DFT results

Calculations on YAl2Si2 (P-3m1) with DFT-PBEsol yield a density of states within about 0.4 eV of the Fermi level of 0.301 states/eV per atom.
With DFT (LDA), we obtain for a sheet of InS (remark: doubtful: it includes the strain energy of another functional's geometry) a formation energy of -0.56 eV per atom.
With rev-vdW-DF2, we obtain for CaPbSn2F4I4 (P4mm) (superlattice with a 1 + 1 repeat) a formation energy of -1.98 eV per atom.
Calculations on Zn2Cd2S2TeSe (P-421m) (2 + 2 superlattice) with DFT-PBE yield a hole mass (harmonic mean over directions) of 0.217 m_e.